Calculated properties

| compound | symmetry | theory | result |
|---|---|---|---|
| Y8Ge3PSe4 | R-3m | r²SCAN | shortest Y–P bond length 2.84 Å; shortest Y–Ge bond length 2.85 Å; shortest Y–Se bond length 2.97 Å |
| ScAm3O6 | R-3 | r²SCAN | volume magnetization μ_0M 1.37 T |
| YGeSbO5 | Pbca | r²SCAN | electric field gradient V_zz at Sb -34.0 ×10²¹ V/m²; Sb-site field-gradient asymmetry parameter 0.04; modulus of the antimony nuclear quadrupole coupling e²Qq/h 447 MHz; highest nuclear quadrupole resonance frequency of antimony 134 MHz |
| Rb5Tl3O | Cmcm | r²SCAN shifted to the HSE06 gap + spin-orbit coupling | long-wavelength index of refraction 3.66; ε_∞ 13.4; refractive index at 589 nm 2.51; optical anisotropy Δn in the long-wavelength limit 0.928; birefringence at 589 nm 0.439; energy at which direct absorption first reaches 1 per micrometre 0.63 eV |
| Ti4OS8Cl6 | C2/c | r²SCAN+rVV10 | DOS effective mass m_d* of the conduction band 7.7 m_0; N_c at 300 K 5.3e+20 per cm³; energy separation to the next conduction band 0.00 eV; hole effective mass m_p* 8.6 m_0; density-of-states mass m_d* for holes 9.4 m_0; effective valence band density of states (300 K) 7.2e+20 per cm³ |
| HfZrTiNi2Pd2As4 | Pm | r²SCAN | plasma energy 0.85 eV; √⟨v_F²⟩ 2.04 ×10⁵ m/s; electrical resistivity times electron MFP 151 ×10⁻¹⁶ Ω m²; minimum unscreened plasma frequency 0.60 eV; ω_p,max 1.04 eV; resistivity–mean free path product along the best axis 96.5 ×10⁻¹⁶ Ω m² |
| Ca3Ni6P5 | Pmmn | r²SCAN | formation enthalpy -0.86 eV atom⁻¹ |
| Ca2HgCl6 | C2/m | r²SCAN+rVV10 shifted to the HSE06 gap | long-wavelength index of refraction 1.79; ε_∞ 3.22; refractive index at 589 nm 1.83; optical anisotropy Δn in the long-wavelength limit 0.053; birefringence at 589 nm 0.056; ν_d 29 |